Computed values

- zinc-blende indium monophosphide, As substitutional on In, charge +1, spin 1/2, about Td symmetry, nucleus: P with 4 In at 2.56 to 2.57 Å, 4.23 Å from the atom with the most spin, mean of 12 alike: PBEsol on HSE06 geometries site spin magnetisation (Voronoi-cell integration) 0.011 electrons
- amorphous In-Ga-Zn oxide (In:Ga:Zn = 2:1:2), Zn atom (bonded to 4 O; 2.78 Å from the defect) at an O vacancy holding two H (charge +2; as one H on metal and a hydroxyl; the missing O was bonded to 2 In and 1 Zn; nearest metals In at 1.8 Å, Zn at 2.5 Å, Zn at 2.7 Å, In at 2.8 Å and Zn at 3.2 Å): HSE06 on r2SCAN geometries (remark: such values missed their lab check; a learned potential made the glass; the structure isn't a minimum in HSE06; includes a lasting rearrangement of the glass; the sign means little, as η is near 1) nuclear quadrupole coupling constant C_Q of ⁶⁷Zn -12.5 MHz
- monoclinic HfO2 in P21/c, Ti on Hf's site next to interstitial Li, charge -1, spin 1, about C1 symmetry, nucleus: O with 2 Hf at 2.00 to 2.02 Å and 1 Ti at 2.09 Å, 2.09 Å from the atom with the most spin: DFT-HSE06 ¹⁷O A-tensor eigenvalue of smallest magnitude 0.03 MHz, intermediate-magnitude principal value of the ¹⁷O hyperfine tensor 1.97 MHz, ¹⁷O principal hyperfine coupling constant (largest in magnitude) 2.60 MHz, core-polarization contribution to the ¹⁷O isotropic hyperfine coupling constant -0.19 MHz
- clean ruthenium (0001) surface, ordered monolayer of the carboxylic acid C12H22O2 (R-COOH → RCOO* + ½ H2, R = undec-10-enyl), 1-molecule cell, 3.97 molecules/nm²: rev-vdW-DF2 (remark: not checked against measurements) reaction energy per molecule relative to the uncoated surface and gas-phase molecules (negative = favorable) -2.10 eV, monolayer formation energy per unit area from the uncoated surface and the gas (negative if favourable) -8.3 eV/nm², work function of the unfunctionalized surface 5.34 eV
- β-Si$_{3}$N$_{4}$(0001) functionalized with NH$_{2}$ at 6.0/nm² and NH at 6.0/nm², band of the twist of NH2 bonded to Hf and Si (one mode per cell) at the reacting site after the step N-H* + Hf(NMe2)4 → N-Hf(NMe2)3* + HNMe2, cell area 1.5 nm²: rev-vdW-DF2 (remark: not checked against measurements; the product may have lower forms) I$_{IR}$ per cell (E ⊥ surface) 1.0 km/mol
- bixbyite scandium(III) oxide, vacancy on the O sublattice, spin magnetic moments of 1 and 0 μB in charge states +1 and 0, respectively: DD-r2SCAN charge-state transition level (+/0) referenced to the VBM 4.81 eV, charge-state transition level (+/0) under the CBM 1.90 eV
- short-circuited TiN(111)/wz-Al$_{0.67}$Sc$_{0.33}$N(0001)/TiN(111) heterostructure with each electrode terminated by its Ti plane, film 8 cation planes thick, ordered alloy, zigzag chains of the rarer cation, NaCl-structure TiN coherently strained to the film, abrupt single-domain model, Mo-substituted first metal plane of the top electrode, P toward the top interface: LDA on r2SCAN+rVV10 geometries (remark: the same calculation in HSE06 missed its lab check; the electrode is strained by up to 5.6%) electron Schottky barrier height with polarization pointing away from the interface 0.48 eV, n-type Schottky barrier with polarisation pointing towards the interface 1.35 eV, hole barrier height for polarization directed away from the interface 2.36 eV, p-type SBH (polarization into the interface) 1.49 eV
- gaseous SnH3F, name: fluorotrihydridotin: binary-encounter-Bethe (BEB) theory on G0W0 levels//ωB97X-D3(BJ) (remark: not checked against measurements) total EI cross section (15 eV) 0.503 Å², total EI cross section (20 eV) 1.85 Å², total EI cross section (30 eV) 3.82 Å², total EI cross section (50 eV) 5.41 Å², total EI cross section (70 eV) 5.80 Å², total EI cross section (100 eV) 5.72 Å²
- osmium in No. 194, Y solute: PBEsol on r2SCAN geometries (remark: the same calculation in r2SCAN missed its lab check on differences between solutes) equilibrium E$_{a}$ for diffusion via vacancies, from the ground-state site 5.66 eV
- SiH$_{3}$SiH$_{2}$/NbSi$_{2}$(10-12) (Si termination, CH$_{3}$ precoverage 7.8 nm⁻²), surface cell area 1.53 nm²: RPBE//rev-vdW-DF2 (remark: the same calculation in rev-vdW-DF2 missed its lab check on clean surfaces; the surface itself rearranges; the layer rearranges into a higher form than its reference, and a lower one may exist; may include a further rebuilding of the surface) formation energy with SiH$_{4}$(g) and H$_{2}$(g) as reference states 0.70 eV
- (101)-oriented alpha-cristobalite SiO$_{2}$ with 4.9 Q3 Si-OH surface sites per nm², band of the bend of OH bonded to Si (mixed with the Si-O stretch of OH bonded to Si; one mode per cell) at the reacting site after the step O-MoCl4* + N2H4 → O-MoCl3(NHNH2)* + HCl (earlier: MoCl5 binds at O-H and loses Cl as HCl), cell area 1.6 nm²: rev-vdW-DF2 (remark: not checked against measurements; the product may have lower forms) I$_{IR}$ per cell (E ⊥ surface) 14 km/mol
- rs-AlN with 25 cation% Dy, zero stress, one Al$_{36}$Dy$_{12}$N$_{48}$ special quasirandom structure (SQS): DFT (LDA) (remark: not checked against measurements) unit-cell edge length a 4.300 angstrom
- (111)-oriented TiN with one NH on every N site of the next growth layer, surface Ti atom (bonded to 3 N, and to 2 F of the adsorbate; 1.0 Å above the adsorbate-free surface's top heavy atom) beside reacted F2 (split into 2 × F (on Ti)), at a coverage of 1.08/nm²: PBEsol ΔSCF on r2SCAN+rVV10 geometries (remark: its lab check passed, but had no case like this; an idealized termination; its calibration, in a metal, may not carry over; other products may be lower) Ti 2p3/2 core-level binding energy (CLBE, Fermi-level reference, aligned to one measured peak) 456.06 eV
- Ga DB (N_3 back-bonds) with added O, SiO$_{2}$ on polar Al$_{0.25}$Ga$_{0.75}$N, near-interface, within Al$_{0.25}$Ga$_{0.75}$N at 0.6 Å from interface 1, formed by SiO$_{2}$ and the metal-polar (0001) surface of Al$_{0.25}$Ga$_{0.75}$N: HISS (remark: one site in one model; the site was built around H, so may be tight; a lower structure may be missing; the passivant doesn't stay bonded at the defect; the defect moves or rebonds away from this site; not checked against measurements) E$_{b}$(O) at constant q = +1 (vs. free O atom, E$_{b}$ > 0 means bound) 2.55 eV, O binding energy E$_{b}$ (free-atom reference, E$_{F}$ at the Al$_{0.25}$Ga$_{0.75}$N VBM, positive = bound) 2.55 eV
- bixbyite indium sesquioxide, vacancy-Zn pair (V$_\text{In}$–Zn$_\text{In}$), at In sites with 6 O neighbors (average 2.18 Å) and 6 O neighbors (average 2.19 Å), spin moment 3 μB in the +1 charge state and 2 μB in the 0 charge state: DFT-r2SCAN (remark: the same atoms are lower as another defect; the spin is unsure; such values missed their lab check) PL FWHM (0 K, electron capture, initial charge +1) 0.32 eV
- zinc-blende GaP in F-43m, interstitial P, net spin 0 μB at charge +1 and 1 μB at charge 0, in a metastable form at charge 0: DFT-r2SCAN (remark: such energies were too low in their lab check) vertical emission energy for radiative electron capture at charge state +1 0.27 eV, vertical optical transition energy for electron ionization at q = 0 1.07 eV, E$_{em}$^vert (h⁺ capture, initial q = 0) 0.78 eV, E$_{abs}$ for hole photoemission to the valence band from q = +1 (vertical) 1.58 eV